Calculated properties

non-crystalline HfO2 carrying 6.7 OH per nm² of surface, surface O atom (bonded to H and Hf, and to Hf of the adsorbate; level with the adsorbate-free surface's top heavy atom; one of 2 alike) beside intact adsorbed HfBr4, 0.84 nm⁻² coverage | r²SCAN ΔSCF on r²SCAN+rVV10 geometries (remark: its lab check passed, but had no case like this; one small patch, and a learned potential made the glass) | core-level O 1s binding energy (from the vacuum level of the adsorbate-free surface, calibrated to one measured line): 536.52 eV | core-level O 1s binding-energy shift (relative to the substrate's own line): 2.18 eV | initial-state part of the O 1s shift (relative to the substrate's own line): 1.12 eV | final-state (screening) part of the O 1s shift (relative to the substrate's own line): 1.06 eV
the gas-phase dissociative ionization e⁻ + IrMeF → IrF + CH3⁺ + 2 e⁻ | CCSD(T)//ωB97X-D3(BJ) (remark: not checked against measurements; includes a large, rough spin-orbit shift; a ground state's spin is unsure) | thermochemical threshold energy at 0 K: 12.71 eV